1. La3Si2C2 (space group I4/mmm), (100) surface, 5.7 Å film: HSE (remark: doubtful: it includes the strain energy of another functional's geometry) surface energy 1.31 J/m2
2. KHO (space group P21/c), Rb substituting for K, 1 in 24: HSE (remark: doubtful: the cells may differ in a second way, such as a distortion that only some of them made, so their differences needn't come from the stated change) substitution energy 0.20 eV